Simulation summary

Formula & System & Method & Remark & Isotropic ¹⁷⁷Hf hyperfine coupling a [MHz] & Axial ¹⁷⁷Hf hyperfine coupling b (A∥ = a + 2b) [MHz] \\
\hline
baddeleyite-type hafnia & pair made of hydrogen in an interstitial position and tungsten on the hafnium site (H$_{\mathrm{i}}$–W$_{\mathrm{Hf}}$), charge -1, spin 1, about C1 symmetry, nucleus: Hf with 7 O at 2.03 to 2.27 Å, 3.3 Å from the atom with the most spin & DFT-HSE06 & hardly checked against measurements for such a metal; the isotropic part lacks core polarization & 12.3 & 0.36 \\